Calculated properties

## H<sub>2</sub>S on hydroxylated α-cristobalite SiO<sub>2</sub>(101) with 4.9 Q3 silanols per nm², intact molecule, surface coverage 0.61 nm^-2
r²SCAN+rVV10 results
shortest O-H···S hydrogen bond length, from surface H to acceptor S: 2.38 Å
largest S-H bond length change upon adsorption: 0.005 Å